{"compound": "BaSrMg2Ge2", "space_group": "Pmn21", "method": "PBE", "formation energy [eV per atom]": -0.52}
{"compound": "Ir2BeAl", "space_group": "P4/mmm", "method": "r2SCAN", "K [GPa]": 261, "shear modulus G [GPa]": 140, "E-modulus [GPa]": 356}